Simulation summary

Zn_Ge in free-standing puckered monolayer GeSe was studied in rev-vdW-DF2 (remark: not checked against measurements), where its formation energy when neutral (from hcp Zn and diamond-structure Ge) equals -0.34 eV.
the gas-phase reaction SiBr(CH3)3 → Si(CH2)(CH3)2 + HBr was studied in RPBE//PBE0-D3(BJ) (remark: not checked against measurements), where its molar enthalpy of reaction at 298 K equals 283.2 kJ mol⁻¹.